According to HSE06-D3(BJ)//r2SCAN+rVV10, the reaction O-H* + SiMe2(tBu)(NMe2) → O-SiMe2(tBu)* + HNMe2 (SiMe2(tBu)(NMe2) = (tert-butyl)(dimethylamino)dimethylsilane) on methylated amorphous SiO2 (a model of SiOCH), with 2.8 Si-CH3 and 1.4 OH per nm² (1.45 nm² cell) (remark: r2SCAN+rVV10 missed its lab check on barriers; one patch of a glass that a learned potential made; the slab may have a lower form) has an activation energy from the adsorbed state of 0.65 eV and an apparent barrier (transition state vs. separated reactants) of -0.26 eV.
According to HSE06-D3(BJ)//r2SCAN+rVV10 with a CCSD(T) cluster correction, the reaction H(g) + Cl* → HCl(g) (abstraction by a radical) at a surface Si atom that is rebonded to a step on Si(001)-(2×1):Cl with rebonded SB steps (4.73 nm² supercell) (remark: r2SCAN+rVV10 missed its lab check on barriers) has an activation barrier relative to the adsorbed state of 0.53 eV, an apparent activation energy (TS relative to the separated reactants) of 0.50 eV, a ΔE‡_rev (adsorbed products) of 1.02 eV and an energetic span δE, max(E_j − E_i) with state j after state i, desorption included of 0.53 eV.